crystal; symmetry; method; computed bandgap energy [eV]
tetragonal Sr3Sc2O6; I4/mmm; GW (G₀W₀@r²SCAN); 4.1
orthorhombic RbTl3I4; Cmmm; evGW@r²SCAN; 4.4